Mo3Si (Pm-3n), Co on Mo's site by RPBE (remark: it's magnetic in only some functionals) => on-site magnetic moment of the Co point defect, component along the net moment of the supercell 0.00 μ_B
CuAl (C2/m, monoclinic), cobalt replacing aluminum, 4i Wyckoff site of Al, closest atom Cu at a distance of 2.43 Å, unit cell with β = 125° by GGA-PBEsol => on-site magnetic moment of the Co point defect, component along the net moment of the supercell 0.99 μ_B
RuSi (Pm$\bar{3}$m, cubic), cobalt replacing silicon by RPBE => on-site magnetic moment of the Co point defect, component along the net moment of the supercell 1.70 μ_B